Simulation summary

substitutional P on Si sites at the (103)[010] symmetric tilt grain boundary of C11b-WSi2, solute coverage of one atom per 1.00 nm² / DFT (r2SCAN) (remark: not checked against measurements) / Rice-Wang change in the work of separation per solute atom (negative if embrittling) (solute left where the cleavage finds it) -0.75 eV / change in the work of separation per area (solute left where the cleavage finds it) -0.12 J/m² / free-surface segregation energy from a substitutional site in bulk WSi2 (negative if bound) (solute left where the cleavage finds it) -0.94 eV
hydrogen at the coincidence-lattice interface of copper (111) with the tantalum-terminated (0001) face of WC-type TaN, solute coverage 1 atom per 0.66 nm², 4:3 coincidence cell, 30° rotation, TaN strained -0.6% and -0.6% / DFT-PBEsol (remark: the same calculation in r2SCAN missed its lab check; an idealized interface, with no sites tried inside the TaN; the conductor would break within itself first) / Rice-Wang change in the work of separation per solute atom (negative if embrittling) (solute on the TaN fracture surface) -1.15 eV